First-principles data

- Mg$_{6}$S$_{3}$SeTe$_{2}$ (space group No. 156): DFT (PBEsol) density 3.022 g/cm^3, average nearest-neighbor distance ⟨d$_{NN}$⟩ 2.519 angstrom, lattice parameter along the a axis 4.230 angstrom, unit-cell edge length c 20.43 angstrom, Mg-site bond length averaged over the 4 nearest neighbours 2.586 angstrom
- Pb$_{2}$TiNbSe$_{6}$ (space group No. 164): DFT (PBEsol) density 7.151 g/cm^3, average nearest-neighbor distance ⟨d$_{NN}$⟩ 2.665 angstrom, lattice parameter along the a axis 6.901 angstrom, unit-cell edge length c 5.793 angstrom, Pb-site bond length averaged over the 12 nearest neighbours 3.465 angstrom